{"formula": "orthorhombic-I ZrO2", "measured": "ZrO2 (P21/c): cohesive energy 7.59 eV per atom (atomization enthalpy at 298 K, from measured heats, thermochemical cycle); ZrO2 (α, P21/c): density 5.68 g/cm³", "xc": "r2SCAN", "mass density [g/cm3]": 6.04, "decomposition energy (negative if stable) [meV/atom]": 13, "E_coh per atom [eV per atom]": 7.52}
{"formula": "Ta2RuAu", "sg": "P4/mmm", "xc": "r2SCAN", "mass density [g/cm3]": 16.27, "decomposition energy (negative if stable) [meV/atom]": 97, "E_coh per atom [eV per atom]": 6.60, "DOS(EF) [per eV per atom]": 0.80}